orthorhombic MgNiSn3 in Cmmm, no. 65 by r²SCAN -> Fermi-level density of states 0.33 per eV per atom
monoclinic LiFe4CrO8 in C2/m, no. 12 by r2SCAN+U -> electron effective mass 2.40 m_0
triclinic C12H14Cl2N6O4 in P-1, no. 2 by r2SCAN+rVV10 -> d_NN(C–Cl) 1.80 Å
trigonal Cs2PbMnBr6 in P-3m1, no. 164 by r2SCAN+U+rVV10 -> Cs 5p electron count per atom (filled states) 6.0, centre of gravity of the occupied Cs 5p states with respect to the top of the valence band -7.22 eV, Pb 6s electron count per atom (filled states) 2.0, centre of gravity of the occupied Pb 6s states with respect to the top of the valence band -6.29 eV, Pb 6p electron count per atom (filled states) 1.5, Mn 3d electron count per atom (filled states) 5.2
monoclinic Cs3KTc2O8 in C2/m, no. 12 by r2SCAN shifted to the HSE06 gap -> RI (long-wavelength limit) 1.84, electronic part of the relative permittivity (ε_el) 3.40, n(589 nm) 1.59, long-wavelength birefringence 0.026, Δn(589 nm) 0.324, photon energy hν at the 1 per micron onset of direct absorption 1.65 eV
CoRhTiSe4 in Cm by HSE -> theoretical energy gap 0.62 eV
trigonal Mo2Te3Se in P3m1, no. 156 by r2SCAN+rVV10 -> Mo 4d electron count per atom (filled states) 5.4, centre of gravity of the occupied Mo 4d states with respect to the top of the valence band -2.58 eV, Te 5s electron count per atom (filled states) 1.8, centre of gravity of the occupied Te 5s states with respect to the top of the valence band -11.50 eV, Te 5p electron count per atom (filled states) 4.1, centre of gravity of the occupied Te 5p states with respect to the top of the valence band -3.29 eV
trigonal IrBr3 in P-31m, no. 162 by r2SCAN+rVV10 shifted to the HSE06 gap -> photon energy hν at the 1 per micron onset of direct absorption 3.00 eV, theoretical E_onset − E_g 0.24 eV, photon energy hν at the 10 per micron onset of direct absorption 3.19 eV, direct optical absorption coefficient α at λ = 589 nm 0.00 per μm, ideal PCE at 0.5 μm absorber thickness (direct transitions only) 4.3 %
rhombohedral AlSe in R-3m, no. 166 by r2SCAN+rVV10 shifted to the HSE06 gap -> refractive index for 589 nm light polarised normal to the c axis 2.67, refractive index for 589 nm light polarised parallel to the c-axis 2.58
monoclinic TlOsBr6 in C2/c, no. 15 by r2SCAN+rVV10 -> electron effective mass at 4° from the c axis 1.9 m_0, b-axis electron effective mass 3.0 m_0, m_n* at 4° to the bc-plane normal 17 m_0
monoclinic CsYI4 in C2/c, no. 15 by r2SCAN+rVV10 -> mean Bader charge on cesium atoms 0.85 e, mean Bader charge on yttrium atoms 1.98 e, mean Bader charge on iodine atoms -0.71 e
monoclinic NaBaBO3 in C2/m, no. 12 by r²SCAN -> 11 component of the elastic stiffness tensor in Voigt notation 163 GPa, 12 component of the elastic stiffness tensor in Voigt notation 53.9 GPa, 13 component of the elastic stiffness tensor in Voigt notation 36.1 GPa, 22 component of the elastic stiffness tensor in Voigt notation 167 GPa, 23 component of the elastic stiffness tensor in Voigt notation 32.0 GPa, 33 component of the elastic stiffness tensor in Voigt notation 103 GPa